Calculated properties

H-doped Σ11 (113)[1-10] symmetric tilt grain boundary in fcc Ir (most stable interstitial site, solute coverage of 1 atom per 0.86 nm²) was studied in r²SCAN (remark: this method missed its lab check), where its energy of the segregated solute minus that of the solute on an interstitial site in bulk Ir equals -0.43 eV.
Within r²SCAN, interfacial H in the Ir(111)/Ti-TiN(111) coincidence interface (Ti-terminated TiN) (one solute atom per 1.02 nm², with TiN strained 0.8% and 0.8% to fit a 16:13 surface-cell match at 13.9° rotation) (remark: not checked against measurements; an idealized interface, with no sites tried inside the TiN) is found to have a segregation energy at the most stable site, relative to an interstitial site in bulk Ir (negative = favorable segregation) of -0.81 eV.
Within r²SCAN, C at the Ir(111)/α-quartz SiO2(0001) coincidence interface with O-terminated SiO2 (solute at the most compressed of the Ir sites, 0.83 nm² of interface per solute, matching 13:4 surface unit cells, rotated 13.9°, SiO2 at -0.4% and -0.4% strain) (remark: not checked against measurements; an idealized interface, with no sites tried inside the SiO2; the partner has distorted; a lower, rearranged form isn't counted; the solute relaxes over 1 Å off that site) is found to have an energy of the segregated solute minus that of the solute on an interstitial site in bulk Ir of -1.03 eV.
C-doped Ir(111)/bilayer graphene coincidence interface (one solute atom per 0.83 nm², matched at 13:16 surface cells, rotated by 13.9°, graphene strained by -0.5% and -0.5%) was studied in r2SCAN+rVV10 (remark: not checked against measurements; an idealized interface, with no sites tried inside the graphene), where its segregation energy at the most stable site, relative to an interstitial site in bulk Ir (negative = favorable segregation) equals -2.26 eV.
Within r²SCAN, C segregant at the coincidence interface between Ir(111) and β-Si3N4(0001) (solute at the most compressed of the Ir sites, 1.60 nm² of interface per solute, matching 25:3 surface unit cells, rotated 30°, Si3N4 at 3.2% and 3.2% strain) (remark: not checked against measurements; an idealized interface, with no sites tried inside the Si3N4; the solute relaxes over 1 Å off that site) is found to have an energy of the segregated solute minus that of the solute on an interstitial site in bulk Ir of -0.97 eV.
Within r²SCAN, boron at the coherent interface between Ir(111) and Ru(0001) (one solute per 0.77 nm² of interface, lattice-matched at 1:1 surface cells with a 0° twist, mismatch strain of 0.5% and 0.5% taken up by Ru) (remark: not checked against measurements; an idealized interface, with no sites tried inside the Ru) is found to have a segregation energy at the most stable site, relative to an interstitial site in bulk Ir (negative = favorable segregation) of -0.23 eV.